DFT results

Task: estimate the r2SCAN meta-GGA result for CsSrPdF6 in Imma.
Answer: me* 4.00 m0

Task: estimate the r²SCAN+U result for PbMn2SnO6 in #146.
Answer: me* 1.30 m0

Q: What does r2SCAN meta-GGA give for K3Ag2O4 in #63?
A: The me* is 3.80 m0.

Task: estimate the r²SCAN+rVV10 result for NH4F·NH3 in #29.
Answer: me* 0.56 m0

Q: What does r2SCAN meta-GGA give for BaZn3(CO3)4 in #155?
A: The me* is 1.00 m0.

Task: estimate the r²SCAN+U result for titanium(III) oxide (Ti2O3) in #8.
Answer: me* 1.80 m0

Task: estimate the r2SCAN meta-GGA result for Li3RuO4 in #13.
Answer: me* 11.00 m0

Q: What does r²SCAN+U give for PbCdMn2F8 in #65?
A: The me* is 0.80 m0.

Q: What does r²SCAN+U+rVV10 give for Na3MnBr6 in C2/c?
A: The me* is 3.20 m0.

Q: What does r²SCAN+rVV10 give for Rb2Cd5As4 in #63?
A: The me* is 0.04 m0.

Q: What does r²SCAN+rVV10 give for AgTcH2Cl8 in #2?
A: The me* is 2.20 m0.

Task: estimate the r2SCAN meta-GGA result for CsNdTa2O7 in P4/mmm.
Answer: me* 0.52 m0

Q: What does r2SCAN meta-GGA give for LaBiV2O8 in #119?
A: The me* is 1.80 m0.

Q: What does r²SCAN+rVV10 give for KTl2Br4 in #10?
A: The me* is 2.50 m0.

Q: What does r²SCAN+rVV10 give for Rb3ErSc2Se6 in #12?
A: The me* is 0.66 m0.

Q: What does r²SCAN+rVV10 give for RbPdAsS4 in I4/mcm?
A: The me* is 0.70 m0.